When one impact of a neutral 75 eV Ar atom on fluorinated monoclinic HfO2(-111), with 18.3 F per nm² (incident along the normal, aimed at a point 0.1 Å from the highest atom, which is F, on a line that passes 0.08 Å from F 1.8 Å above the top and 0.69 Å from Hf at the top, slab at 0 K, depths below the host's highest atom, negative above it) is calculated with r2SCAN molecular dynamics (remark: one trajectory, not a mean), the ΔE<sub>pot</sub> at 56.8 fs is 21.20 eV, the ΔE<sub>pot</sub> at 98.3 fs is 30.56 eV, the ΔE<sub>pot</sub> at 139.5 fs is 29.02 eV, the ΔE<sub>pot</sub> at 181.9 fs is 25.89 eV, the ΔE<sub>pot</sub> at 224.3 fs is 25.67 eV and the ΔE<sub>pot</sub> at 474.4 fs is 18.26 eV. When one impact of a neutral 25 eV Xe atom on Si(100)-(2×1), with one Cl on each dimer atom (incident along the normal, aimed at a point 0.1 Å from the highest Si atom, on a line that passes 0.75 Å from Cl 1.9 Å above the top and 0.10 Å from Si at the top, slab at 0 K, depths below the host's highest atom, negative above it) is calculated with r2SCAN molecular dynamics (remark: one trajectory, not a mean), the ΔE<sub>pot</sub> at 63.2 fs is 2.90 eV, the ΔE<sub>pot</sub> at 81.3 fs is 5.20 eV, the ΔE<sub>pot</sub> at 201.2 fs is 18.14 eV, the ΔE<sub>pot</sub> at 363.2 fs is 13.72 eV, the ΔE<sub>pot</sub> at 459.2 fs is 11.16 eV and the ΔE<sub>pot</sub> at 579.2 fs is 9.35 eV.